When MnSn2 [I4/mcm] is calculated with LDA (VWN), the magnetization M is 0.63 Bohr magnetons per atom.
When triclinic Ga4PAsSb2 [P1] (P1 ordered phase, 58% dissimilar pairs) is calculated with PBE, the density ρ is 5.027 g cm⁻³, the avg. NN distance r_NN is 2.492 angstrom, the unit-cell edge length a is 7.248 angstrom, the unit-cell edge length b is 8.376 angstrom and the c is 8.378 angstrom.
We ran MACE-MPA-0 (machine-learned potential) on InGaNAs [Pmm2] (remark: doubtful: it relaxed to a cell whose proportions differ from the given one's by over 8%) and found that its Debye temperature from elastic constants is 239.5 K.
When Li2Cd2NAs [R3m] is calculated with PBEsol, the E_form is -0.16 eV atom⁻¹.
When orthorhombic NbWMoSi6 [Fmm2] is calculated with rev-vdW-DF2, the atomic volume is 14.1 Å³/atom.
We ran PBE+D3(BJ) on trigonal TaMoS2Se2 [P3m1] (shear strain of +0.75% between the [1-100] and [11-20] directions) and found that its electronic DOS in a window of about ±0.2 eV centered on the Fermi energy is 0.432 states/eV per atom, its E(ε) − E(0) is 0.239 meV atom⁻¹ and its τ is 0.518 GPa.
When fluoroperovskite CsCaF3 is calculated with WC (remark: doubtful), the directional harmonic mean hole mass ⟨1/m_h*⟩⁻¹ is 3.457 m₀.
We ran PET-OMAD-S (machine-learned potential) on dyscrasite (Ag3Sb) [Pmm2] (biaxial ε_∥ = +1%, (001) plane) and found that its E(ε) − E(0) is 0.884 meV atom⁻¹ and its ⟨σ_∥⟩ (tension positive) is 0.738 GPa.
We ran r2SCAN on B1 ScN (+3% uniaxial strain parallel to [001]) and found that its E(ε) − E(0) is 10.44 meV atom⁻¹ and its σ (uniaxial, tension positive) is 9.287 GPa.
We ran PBEsol+D3(BJ) on rhombohedral Al2Se3 [R3] and found that its electron band mass is 0.18 m₀.
We ran SCAN on trigonal TiMoN2 [P3m1] (remark: doubtful: it includes the strain energy of another functional's geometry) and found that its E_form is -1.11 eV atom⁻¹.
We ran PBEsol on orthorhombic Sr3Ca3Au2ZnHg [Amm2] (biaxial ε_∥ = -1.2%, (001) plane) and found that its E(ε) − E(0) is 1.639 meV atom⁻¹ and its ⟨σ_∥⟩ (tension positive) is -0.712 GPa.